Computed values

DFT (PBEsol) predicts that Co5Gd in P6/mmm (remark: not the ground state) has an average DOS within approximately ±0.4 eV of the Fermi level of 1.489 states/eV per atom, an electron spin polarization in an energy window around E_F of -64.35 % and a maximum local spin moment of 6.762 Bohr magnetons.

rev-vdW-DF2 predicts that AlGa2As3 in Imm2 (remark: doubtful: it includes the strain energy of another functional's geometry) has a ΔE_f of -0.4 eV atom⁻¹.